Simulation summary

Compound & Symmetry & Case & Theory & Remark & Total (electronic + ionic) dielectric constant \\
\hline
Sr$_2$TaNbF$_{14}$ & Pm & (001)-plane biaxial strain: -1.5% & DFT-r2SCAN & - & 8 \\
CsRbLiInH$_6$ & P3m1 & under biaxial strain of +1.6% in the (0001) plane, other dimensions fixed & DFT-PBEsol & - & 11 \\
BeZn$_4$Se$_4$Te & Imm2 & - & DFT-PBEsol & doubtful & 10 \\
CsBiS2 & R3m & - & DFT-PBEsol & - & 35 \\